[HSEsol] Ca3Ag3As2P [P-6] (remark: doubtful: it includes the strain energy of another functional's geometry): energy relative to the P-62m ordering = -5.986 meV/atom
[LDA (VWN)] TaNbN2 [P-6] (remark: doubtful: it includes the strain energy of another functional's geometry): energy relative to the P-62m ordering = -1.612 meV/atom